DFT results

Compound, Case, Theory, Remark, "Calculated electronic band gap of the product-adsorbed thin slab, with surface states included [eV]"
a-SiO2 (4.1 OH/nm²), "etch step (*O)2SiF2 + NH3(g) → (*O)SiF2(NH2) + *OH (NH3 breaking the Si-O back bond; once the site has reacted with 1 HF), central Si with r(Si–F) = 1.57, 1.58 Å and r(Si–O) = 1.59, 1.61 Å before reaction, scissile bond 1.59 Å, A_cell = 1.45 nm²", HSE06-D3(BJ)//r²SCAN+rVV10, "one patch of a glass that a learned potential made; one site of one small amorphous model; other bonds change too; the surface is metastable, as it has a lower form", 7.36